Calculated properties

- Ru1 Si1 (space group Pm-3m), (110)[001] shear at a constant hydrostatic pressure of 8 GPa, other stress components relaxed, stress and strain relative to the hydrostatic state: r²SCAN length of the most stretched Ru–Si bond at 0% shear strain 2.500 angstrom, length of the most stretched Ru–Si bond at 1.4% shear strain 2.517 angstrom, length of the most stretched Ru–Si bond at 3.5% shear strain 2.543 angstrom, length of the most stretched Ru–Si bond at 7% shear strain 2.592 angstrom, length of the most stretched Ru–Si bond at 10.5% shear strain 2.648 angstrom